With r²SCAN+rVV10, we obtain for Si2H6 on mono-Cl-terminated Si(100)-(2×1), both dimer atoms carrying one Cl each (associative (non-dissociative) adsorption at 0.85 nm⁻²) (remark: at best metastable, as a reacted form is lower in r2SCAN+rVV10) an adsorption-induced vacuum level shift of 0.05 eV.